* corundum (alumina), aluminum-site hafnium complexed with oxygen-site fluorine, lowest-energy structure taken separately for each charge: DD-r2SCAN (remark: not checked against measurements) relaxation volume ΔV_rel of the +1 charge state, Fermi energy at the valence band edge 13.3 Å³, relaxation volume in charge state +1 with the Fermi level at the conduction band minimum 21.3 Å³
* 3C-gallium phosphide, gallium vacancy complexed with phosphorus-site tellurium, lowest-energy structure taken separately for each charge: DD-r2SCAN (remark: the spin is unsure; not checked against measurements) V_rel (q = 0) 4.4 Å³, biaxial strain coefficient of the defect formation energy ((001) plane, tensile positive), lowest value over all orientations, charge state 0 -59 meV/%, maximum dE_f/dε over defect orientations for biaxial tensile strain in the (001) plane, charge state 0 -13 meV/%, strain derivative of the defect formation energy for uniaxial stress along [110] (tensile strain positive), charge state 0, minimum over defect orientations -45 meV/%, highest slope of formation energy vs. tensile strain among defect orientations, uniaxial stress along [110], charge 0 0 meV/%
* diamond cubic Si (Fd-3m), Ga on Si's site next to Sb on Si's site, in its lowest form at each charge: r2SCAN V_rel (q = 0) 14.2 Å³, biaxial strain coefficient of the formation energy, (001) plane, tensile strain positive, charge state q = 0 -109 meV/%, strain derivative of the defect formation energy for uniaxial stress along [110] (tensile strain positive), charge state 0, minimum over defect orientations -53 meV/%, highest slope of formation energy vs. tensile strain among defect orientations, uniaxial stress along [110], charge 0 -49 meV/%
* N₂TaTi (I4₁/amd, tetragonal), F bound to the Ti vacancy, F surrounded by 6 N, 2 Ta and 1 Ti: r2SCAN (remark: the real crystal is probably full of vacancies, unlike this ideal one; rough, from a coarse k-mesh) Ω_rel 3.6 Å³